{"formula": "bare monoclinic HfO2(-111)", "case": "surface Hf atom (bonded to 5 O, and to O of the adsorbate; 1.1 Å below the adsorbate-free surface's top heavy atom) beside intact adsorbed EtCOOH, coverage 0.76 per nm²", "xc": "HSE06 ΔSCF on r²SCAN+rVV10 geometries", "remark": "its lab check passed, but had no case like this; at best metastable, as a reacted form is lower; a bond of the surface opens; less sure for a transition metal in a compound", "Hf 4f7/2 BE shift from the substrate signal [eV]": -0.08}